Q: What does r²SCAN give for Cu3AgHg2Si2Se4Te4 [C2, monoclinic]?
A: The average distance d_avg from Cu to the 4 nearest atoms is 2.540 Å and the average distance d_avg from Ag to the 4 nearest atoms is 2.682 Å.